{"formula": "As2B4PSb", "sg": "No. 25", "xc": "PBEsol", "remark": "doubtful", "static dielectric constant ε0": 10.7}
{"formula": "SrAg2Ge2", "sg": "I4/mmm", "xc": "AM05", "N(E) within ~0.2 eV of EF [states/eV per atom]": 0.302}
{"formula": "CoPdNi4", "sg": "Cmmm", "case": "+2.25% biaxial strain in the (001) plane", "xc": "HISS", "remark": "doubtful: the cell isn't fully relaxed", "net magnetic moment μ [μ_B/atom]": 1.02}
{"formula": "BiLaNa2S2Te2", "sg": "No. 10", "xc": "MS2", "formation energy [eV per atom]": -1.17}